Simulation summary

When a neutral vacant Zn site in Al4ZnTi5 (No. 123) (40-atom cell, chemical potentials of the pure elements) is calculated with MACE-MPA-0 (machine-learned potential), the formation energy is 2.13 eV.
When Ca2FeRu3Si2P2 (C2) is calculated with DFT (r2SCAN), the volume is 15.9 Å^3/atom.
Experiment gives bulk Gd2O3 (Ia-3) a band gap of 5.2 eV. When a hexagonal Gd2O3(11-20) slab (thickness t = 7.4 Å) is calculated with HISS, the calculated bandgap is 4.29 eV.
When ordered Ta1.5Nb0.5MnRu3 (No. 107) is calculated with AM05 (remark: doubtful: it includes the strain energy of another functional's geometry), the formation energy from the elements is -0.19 eV/atom.
We ran DFT (r2SCAN) on a neutral O vacancy (site 1 of 3) in Sr2MnSi2O7 (P-421m) (48-atom cell) and found that its total spin magnetic moment of the cell is 20 Bohr magnetons and its maximum local spin moment is 4.209 Bohr magnetons.
When Al3Co3Cu2Ta (No. 38) is calculated with revTPSS, the DOS within ~0.4 eV of EF is 0.630 states/eV per atom.
When MnFe5CoNi5 (P4mm) is calculated with DFT (r2SCAN) (remark: doubtful: it relaxed to a cell whose proportions differ from the given one's by over 8%), the formation energy from the elements is -0.08 eV/atom.
As measured, ThSi2 (P6/mmm) has a band gap of 0 eV (β, a metal, no gap). We ran HISS on AlB2-type ThSi2 and found that its calculated bandgap is 0.00 eV.
We ran r2SCAN-L on InAuPdY (No. 216) and found that its DOS within ~0.2 eV of EF is 0.522 states/eV per atom and its average electron speed at the Fermi level is 6.791 10⁵ m/s.
We ran PBEsol+DMFT on a neutral vacant Co site (15-fold site) in Co5Si3 (No. 193) (32 atoms/cell) and found that its max. long-lived d moment (PM state) is 0.404 Bohr magnetons and its largest equal-time local magnetic moment of any d shell is 1.412 Bohr magnetons.
When Sb on the Te site in SnPd7P2Te2 (No. 139) (site fraction 1/4) is calculated with DFT (r2SCAN), the energy of substitution is 0.20 eV.
When the (010) surface of Ca2AlGeAs (P21/m) (16.9 Å film) is calculated with HSEsol, the conduction band minimum below the vacuum level is 2.94 eV.